Simulation summary

BaSr2LaPt [P4/mmm, No. 123] / r²SCAN / mean Bader charge on barium atoms: 0.26 e / mean Bader charge on strontium atoms: 1.09 e / mean Bader charge on lanthanum atoms: 0.08 e / mean Bader charge on platinum atoms: -2.51 e
Ba3CdRu2O9 [P63/mmc, No. 194] / r²SCAN / mean Bader charge on barium atoms: 1.63 e / mean Bader charge on cadmium atoms: 1.39 e / mean Bader charge on ruthenium atoms: 2.04 e / mean Bader charge on oxygen atoms: -1.15 e
CaSnF4 [P4/mmm] / r²SCAN / mean Bader charge on calcium atoms: 1.71 e / mean Bader charge on tin atoms: 1.67 e / mean Bader charge on fluorine atoms: -0.84 e
Ca3Rh6As5 [Pmmn, No. 59] / r²SCAN / mean Bader charge on calcium atoms: 1.40 e / mean Bader charge on rhodium atoms: -0.41 e / mean Bader charge on arsenic atoms: -0.35 e
SrSnSe2F [P4/nmm, No. 129] / r²SCAN / mean Bader charge on strontium atoms: 1.62 e / mean Bader charge on tin atoms: 1.09 e / mean Bader charge on selenium atoms: -0.92 e / mean Bader charge on fluorine atoms: -0.86 e
Zr5NiPb3 [P63/mcm, No. 193] / r²SCAN / mean Bader charge on zirconium atoms: 1.22 e / mean Bader charge on nickel atoms: -1.51 e / mean Bader charge on lead atoms: -1.53 e
TlNbOBr4 [C2, No. 5] / r²SCAN+rVV10 / mean Bader charge on thallium atoms: 0.71 e / mean Bader charge on niobium atoms: 2.42 e / mean Bader charge on oxygen atoms: -1.06 e / mean Bader charge on bromine atoms: -0.52 e
SrMg2Au2 [P4/mmm] / r²SCAN / mean Bader charge on strontium atoms: 1.42 e / mean Bader charge on magnesium atoms: 1.31 e / mean Bader charge on gold atoms: -2.02 e
C5H11N [P21/c, No. 14] / r²SCAN+rVV10 / mean Bader charge on carbon atoms: 0.16 e / mean Bader charge on hydrogen atoms: 0.03 e / mean Bader charge on nitrogen atoms: -1.13 e
Zr3O3N2 [Cm, No. 8] / r²SCAN / mean Bader charge on zirconium atoms: 2.54 e / mean Bader charge on oxygen atoms: -1.37 e / mean Bader charge on nitrogen atoms: -1.75 e
PrFeSi [P4/nmm, No. 129] / r²SCAN / mean Bader charge on praseodymium atoms: 1.25 e / mean Bader charge on iron atoms: -0.11 e / mean Bader charge on silicon atoms: -1.14 e
ZnTiTeO6 [P-31c, No. 163] / r²SCAN / mean Bader charge on zinc atoms: 1.46 e / mean Bader charge on titanium atoms: 2.35 e / mean Bader charge on tellurium atoms: 3.44 e / mean Bader charge on oxygen atoms: -1.21 e
K2Au2SnS4 [P-1] / r²SCAN+rVV10 / mean Bader charge on potassium atoms: 0.84 e / mean Bader charge on gold atoms: 0.03 e / mean Bader charge on tin atoms: 1.58 e / mean Bader charge on sulfur atoms: -0.83 e
SrIrV2O8 [P-3m1, No. 164] / r²SCAN / mean Bader charge on strontium atoms: 1.71 e / mean Bader charge on iridium atoms: 2.04 e / mean Bader charge on vanadium atoms: 2.25 e / mean Bader charge on oxygen atoms: -1.03 e
orthorhombic C2Cl6 / r²SCAN+rVV10 / mean Bader charge on carbon atoms: 0.42 e / mean Bader charge on chlorine atoms: -0.14 e
Mg2In5Bi4 [P2/m, No. 10] / r²SCAN+rVV10 / mean Bader charge on magnesium atoms: 1.47 e / mean Bader charge on indium atoms: 0.10 e / mean Bader charge on bismuth atoms: -0.86 e
Ca4Rh [I41/amd, No. 141] / r²SCAN / mean Bader charge on calcium atoms: 0.95 e / mean Bader charge on rhodium atoms: -3.38 e
MgPt4ZnGa2 [R-3m] / r²SCAN / mean Bader charge on magnesium atoms: 1.65 e / mean Bader charge on platinum atoms: -0.99 e / mean Bader charge on zinc atoms: 0.70 e / mean Bader charge on gallium atoms: 0.80 e
Ti4GaAlO2 [P-6m2, No. 187] / r²SCAN / mean Bader charge on titanium atoms: 1.16 e / mean Bader charge on gallium atoms: -0.95 e / mean Bader charge on aluminum atoms: -0.77 e / mean Bader charge on oxygen atoms: -1.46 e
La2RhAgC [P4/mmm, No. 123] / r²SCAN / mean Bader charge on lanthanum atoms: 1.52 e / mean Bader charge on rhodium atoms: -0.63 e / mean Bader charge on silver atoms: -1.09 e / mean Bader charge on carbon atoms: -1.33 e
Au2InSb [R-3m, No. 166] / r²SCAN / mean Bader charge on gold atoms: -0.67 e / mean Bader charge on indium atoms: 0.78 e / mean Bader charge on antimony atoms: 0.56 e
TaMnZn [R-3m, No. 166] / r²SCAN / mean Bader charge on tantalum atoms: 0.61 e / mean Bader charge on manganese atoms: -0.20 e / mean Bader charge on zinc atoms: -0.41 e
La4Ni2Pd [Cc, No. 9] / r²SCAN / mean Bader charge on lanthanum atoms: 1.09 e / mean Bader charge on nickel atoms: -1.42 e / mean Bader charge on palladium atoms: -1.51 e
Y2Ni2In3 [C2/m] / r²SCAN / mean Bader charge on yttrium atoms: 1.58 e / mean Bader charge on nickel atoms: -1.01 e / mean Bader charge on indium atoms: -0.38 e